We ran HSE06 on SrAu2AgZn2 [P-3m1] (remark: doubtful: it includes the strain energy of another functional's geometry) and found that its ΔHf is -0.40 eV/atom.

We ran SevenNet-0 (machine-learned potential) on the (1 0 0) facet of Cu1 Ni1 Pt1 Ta1 [I4̄m2, no. 119] (3.8-Å-thick slab) and found that its surface energy is 1.78 J/m^2.

We ran r2SCAN on neutral V_N in Fe7 Ga1 N2 [Fm3̄m, no. 225] (40-atom simulation cell) and found that its D(E) averaged from about 0.4 eV below to about 0.4 eV above EF is 0.686 states/eV per atom, its DOS spin polarization near EF is -64.22 % and its largest on-site spin moment is 3.108 Bohr magnetons.

We ran r²SCAN+SOC on Hf_Ca in Ca1 In3 [P6₃/mmc, no. 194] (1 of 6 replaced) and found that its D(E) averaged from about 0.4 eV below to about 0.4 eV above EF is 0.446 states/eV per atom.

When Co substituting for Pd (next to 4 Pd and 8 V) in V2Pd3 [I4/mmm] (1 in 15) is calculated with PBEsol, the D(E) averaged from about 0.4 eV below to about 0.4 eV above EF is 0.955 states/eV per atom.

When As_O (2-fold site) in F1 In1 O3 Se1 [P2₁/m, no. 11] (1 of 12 replaced) is calculated with HSE06, the calculated largest energy gap near the Fermi level is 1.938 eV, the calculated electronic gap between occupied and empty levels is 1.938 eV, the total magnetic moment per cell is 1 Bohr magnetons and the largest on-site spin moment is 0.448 Bohr magnetons.

We ran PBEsol on Sn_Ir in Ir1 O6 Sr4 [R3̄c, no. 167] (1 of 4 replaced) and found that its ΔE_sub is -2.42 eV.

When a sheet of InGaTe2 is calculated with LDA (remark: doubtful), the E_vac − E_CBM is 4.46 eV.